Computed values

- Sc₅IrPd₂ in I4/mcm, No. 140: r2SCAN meta-GGA formation energy -0.75 eV/atom
- Li₄I₂BrCl in Pmn2₁, No. 31: r²SCAN+rVV10 formation energy -1.63 eV/atom
- ordered Ba₀.₈Sr₀.₂Au in P4/mmm, No. 123: r2SCAN meta-GGA formation energy -0.76 eV/atom
- TaNi₂Pt₈ in C2/m, No. 12: r2SCAN meta-GGA formation energy -0.33 eV/atom
- Ho₄Ni₁₃C₄ in Cmmm, No. 65: r2SCAN meta-GGA formation energy -0.37 eV/atom
- Y3PdN in Cmcm: r2SCAN meta-GGA formation energy -1.08 eV/atom
- YScHf₂P₄ in P2/m, No. 10: r2SCAN meta-GGA formation energy -1.59 eV/atom
- Y3Ru3Ga8 in Immm: r2SCAN meta-GGA formation energy -0.60 eV/atom
- Li₃Cd₂AuO₆ in C2/m, No. 12: r2SCAN meta-GGA formation energy -1.25 eV/atom
- Fe₆GaGe in P6̄m2, No. 187: r2SCAN meta-GGA formation energy -0.07 eV/atom
- CaY₃Ag₂ in Pmc2₁, No. 26: r2SCAN meta-GGA formation energy -0.20 eV/atom
- Zr4PtAu in P4/mcc: r2SCAN meta-GGA formation energy -0.61 eV/atom
- NbCoRuAl in F4̄3m, No. 216: r2SCAN meta-GGA formation energy -0.54 eV/atom
- La₃In₂ in P4/mbm, No. 127: r2SCAN meta-GGA formation energy -0.53 eV/atom
- HfPdPtAu in I4̄m2, No. 119: r2SCAN meta-GGA formation energy -0.85 eV/atom
- ScMgIrZn in F4̄3m, No. 216: r2SCAN meta-GGA formation energy -0.55 eV/atom
- Cu₂Ru₃O₈ in C2/m, No. 12: r²SCAN+U formation energy -1.03 eV/atom
- Na2TlNpBr6 in R3: r²SCAN+rVV10 formation energy -1.65 eV/atom
- Ba2Al6O11 in Pnnm: r2SCAN meta-GGA formation energy -3.33 eV/atom
- CrMnIr6 in P-6m2: r2SCAN meta-GGA formation energy -0.20 eV/atom
- MgPt₄P₆ in C2/c, No. 15: r2SCAN meta-GGA formation energy -0.78 eV/atom
- LiZrSbS₄ in Imma, No. 74: r2SCAN meta-GGA formation energy -1.23 eV/atom
- Cu₃Se₂Cl in Cc, No. 9: r2SCAN meta-GGA formation energy -0.32 eV/atom
- CaLa3Ni14 in R3m: r2SCAN meta-GGA formation energy -0.23 eV/atom